At the PBEsol level, Rb2AgNbO4 (I-42m) shows an electron band mass of 0.58 m0.

At the HSE06 level, MnAlSn (I4mm, tetragonal) shows an electron band mass of 0.91 m0.

According to rMS-RPBEl, CsLi2Bi (Pmmn, orthorhombic) has an electron band mass of 0.15 m0.

At the r2SCAN+SOC level, SnBi4S7 (P-3m1, trigonal) (remark: doubtful: the gap is so narrow that the bands may be inverted) shows an electron band mass of 0.25 m0.